[r2SCAN+U+rVV10] tetragonal BeMnO₂ (P4̄m2, tetragonal): cell volume per atom = 9.4 Å³ per atom
[r²SCAN] LiMn2AgAs2 (P4222): ρ = 5.58 g/cm³, energy above the convex hull of competing phases = 43 meV per atom, cohesive energy per atom = 3.21 eV per atom
[r²SCAN] Na3WO3F3 (R3): bulk modulus B = 52 GPa
[r²SCAN] trigonal BaAlSiH (P3̄m1, trigonal): net magnetization = 0.00 Bohr magnetons per atom